{"compound": "tetragonal Mn2NaSbSe", "space_group": "I4mm, #107", "method": "r2SCAN", "electron effective mass m* [m_e]": 1.27}